Computed values

wurtzite ZnTe in P63mc, Nb substituting for Zn, 1 in 18; LDA (remark: doubtful: the moment doesn't fit the electron count, so bands are partly filled on this k-mesh); total spin moment per cell: 2.753 μ_B; highest spin moment of any atom: 1.796 μ_B
Ge7 Si4 Sn3 in R3, neutral missing Si atom (site 1 of 2), calculated in a cell of 28 atoms; HSE (remark: doubtful); total spin moment per cell: 0.500 μ_B; highest spin moment of any atom: 0.149 μ_B
Al11 N12 Na1 in R3, distant dopant pair; r²SCAN (remark: doubtful: the cell, or its vacuum, may be too small for this result); total spin moment per cell: 2 μ_B; binding energy Eb of the defect pair (negative for attraction): -1.342 eV
In6 N1 P5 in P3m1, Si replacing N, 1/4 substitution; r2SCAN+D3(BJ) (remark: doubtful: the moment doesn't fit the electron count, so bands are partly filled on this k-mesh); total spin moment per cell: 1.199 μ_B; highest spin moment of any atom: 0.286 μ_B
Mo3 Ni2 O8 in P6_3mc, Si replacing O (next to 2 Mo and 2 Ni), 1/16 substitution; r²SCAN (remark: doubtful); total spin moment per cell: 6 μ_B; highest spin moment of any atom: 1.665 μ_B
Ta2O5 in Cmmm, C substituting for O (site 1 of 3), 1 in 20; r²SCAN; total spin moment per cell: 2 μ_B
CoTcCl6 in P-31m, neutral Cl vacancy, 24-atom cell; r2SCAN+rVV10; total spin moment per cell: 9 μ_B; highest spin moment of any atom: 2.601 μ_B
Al2 In1 P3 in P3m1, neutral missing P atom (site 4 of 6), calculated in a cell of 48 atoms; GGA-PBEsol (remark: doubtful: the moment doesn't fit the electron count, so bands are partly filled on this k-mesh); total spin moment per cell: 0.556 μ_B; highest spin moment of any atom: 0.047 μ_B
Na3 Nb1 Se4 in I-43m, neutral Nb on the Na site, calculated in a cell of 32 atoms; r2SCAN+D3(BJ); total spin moment per cell: 2 μ_B; highest spin moment of any atom: 1.204 μ_B
Co3 Ge2 Ru5 Si6 in P4mm, Ni replacing Si (site 4 of 6), 16.7% Ni-doped; GGA-PBEsol (remark: doubtful); total spin moment per cell: 1.169 μ_B
Lu2MoO6 in I-42m, Zr substituting for Lu, 1 in 8; WC; total spin moment per cell: 1 μ_B; highest spin moment of any atom: 0.550 μ_B
alpha-copper(II) orthovanadate, Fe replacing vanadium, 1/4 substitution; r²SCAN; total spin moment per cell: 7 μ_B; highest spin moment of any atom: 0.987 μ_B
S4 Si1 Tl4 in Cc, Cd replacing Tl (site 1 of 4), 6.25% Cd-doped; r²SCAN; total spin moment per cell: 1 μ_B; highest spin moment of any atom: 0.184 μ_B
ilmenite-type magnesium metagermanate in R-3, Pt replacing Mg, 1/8 substitution; TASK; total spin moment per cell: 2 μ_B; highest spin moment of any atom: 1.427 μ_B; median photon energy hν for optical transitions: 12.71 eV
Zr2N2O in Immm, V substituting for Zr, under +3% of biaxial strain in the (100) plane (on the ordered crystal's own axes), 25% V; MGGAC; total spin moment per cell: 1.002 μ_B; highest spin moment of any atom: 1.004 μ_B
B1 H1 O4 Zn2 in P2_1, Si replacing B, 25% Si-doped; r²SCAN; total spin moment per cell: 1 μ_B; highest spin moment of any atom: 0.112 μ_B
Sr2AlNbO6 in Fm-3m, In substituting for Nb, 1 in 4; GGA-PBEsol (remark: doubtful: the moment doesn't fit the electron count, so bands are partly filled on this k-mesh); total spin moment per cell: 1.193 μ_B; highest spin moment of any atom: 0.082 μ_B
Cl6 K1 Na2 Y1 in R3, Te replacing Cl (site 1 of 2), 1/18 substitution; r²SCAN; total spin moment per cell: 1 μ_B; highest spin moment of any atom: 0.640 μ_B
Na3AlF6 in P21/c, neutral F vacancy (site 3 of 3), 40-atom cell; GGA-PBEsol; total spin moment per cell: 1 μ_B; highest spin moment of any atom: 0.051 μ_B
As2 Ga6 P1 Sb3 in P3m1, neutral H interstitial, calculated in a cell of 36 atoms; r²SCAN (remark: doubtful); total spin moment per cell: 0.493 μ_B; highest spin moment of any atom: 0.030 μ_B
Na2UO4 in Pbam, N substituting for O (5-fold site), 12.5% N; HSE03 (remark: doubtful); total spin moment per cell: 1 μ_B
beta-cristobalite silicon dioxide in I-42d, Fe replacing Si, 1/8 substitution; PBEsol+SOC; total spin moment per cell: 3.997 μ_B; highest spin moment of any atom: 3.047 μ_B; magnitude of the largest atomic orbital magnetic moment: 0.024 μ_B
MgZrNb2O8 in P2, V substituting for Zr, 1 in 4; Hartree-Fock; total spin moment per cell: 1 μ_B; highest spin moment of any atom: 0.915 μ_B
Ca2OsInO6 in P21/c, Al substituting for In, 1 in 4; GGA-PBEsol (remark: not the ground state; doubtful: two programs disagree under PBEsol); total spin moment per cell: 11.99 μ_B
orthorhombic magnesium germanium nitride in Pna2_1, Zn replacing Ge, 1/8 substitution; TASK; total spin moment per cell: 1.996 μ_B; highest spin moment of any atom: 0.387 μ_B
ordered W0.25Mo0.75S0.5Te1.5 in Imm2, neutral missing Te atom (next to 3 Mo), calculated in a cell of 24 atoms; r2SCAN+rVV10 (remark: doubtful: the moment doesn't fit the electron count, so bands are partly filled on this k-mesh); total spin moment per cell: 2.125 μ_B; highest spin moment of any atom: 0.670 μ_B
AsP, Ge substituting for As in a sheet, 25% Ge; r²SCAN (remark: doubtful); total spin moment per cell: 0.440 μ_B; highest spin moment of any atom: 0.099 μ_B
ScAlNb2O8 in Cm, neutral Nb interstitial, 36-atom cell; r²SCAN; total spin moment per cell: 1 μ_B
In3 Sc3 Se8 Ti1 in R-3m, Cd replacing In, 1/6 substitution; r2SCAN+D3(BJ)-ATM; total spin moment per cell: 1.031 μ_B; highest spin moment of any atom: 0.435 μ_B
Ca1 F6 Mn1 in P312, Bi replacing Ca, 1/6 substitution; AK13; total spin moment per cell: 19 μ_B; highest spin moment of any atom: 3.043 μ_B
At3 K1 Rb2 in P-3m1, neutral missing Rb atom, calculated in a cell of 24 atoms; r2SCAN+D3(BJ); total spin moment per cell: 0.978 μ_B; highest spin moment of any atom: 0.129 μ_B
SbS in P-3m1, Si substituting for Sb (site 2 of 3), 1 in 24; r2SCAN+D3(BJ); total spin moment per cell: 0.963 μ_B; highest spin moment of any atom: 0.207 μ_B